Calculated properties

When In1 La1 Te3 Zn1 (P21/m) is calculated with r²SCAN+rVV10, the quadrupole coupling size (Zn) is 1.63 MHz, the highest NQR line (Zn) is 0.447 MHz, the field gradient Vzz (In) is 2.94 ×10²¹ V/m², the field gradient's asymmetry (In) is 0.13, the quadrupole coupling size (In) is 54.9 MHz and the highest NQR line (In) is 9.14 MHz.
We ran DFT (r2SCAN) on Co1 Rh1 Y2 (P4/mmm) and found that its interband ε2 (3 eV) is 12 and its interband ε2 (5 eV) is 8.4.
When lead telluride (PbTe) (Cmcm) is calculated with r²SCAN with spin–orbit coupling, the r2SCAN gap with the coupling is 0.19 eV. Experimentally, PbTe (cubic, Fm-3m) has a band gap of 0.31 eV (298 K).
When CeNi4Al (Cmmm) is calculated with DFT (r2SCAN), the reflectance (450 nm) is 57 %, the reflectance (550 nm) is 60 %, the reflectance (633 nm) is 63 % and the reflectance (650 nm) is 64 %.
When Cr1 Cs2 Rh1 S4 (C2/c) is calculated with r²SCAN+rVV10, the quadrupole coupling size (Cr) is 20.0 MHz, the highest NQR line (Cr) is 10.7 MHz, the field gradient Vzz (Rh) is 10.8 ×10²¹ V/m² and the field gradient's asymmetry (Rh) is 0.72.
We ran DFT (r2SCAN) on Al4 Ru5 Sn1 (P4/mmm) and found that its mean interband ε2 from 800 to 2500 nm is 5.0.
When Ba6AsS4 (Cmcm) is calculated with r²SCAN+rVV10, the bulk modulus is 37 GPa.
When Zr2TeS3 (C2/m) is calculated with r²SCAN+rVV10, the nearest neighbours (Zr–S) is 2.53 Å and the nearest neighbours (Zr–Te) is 2.91 Å.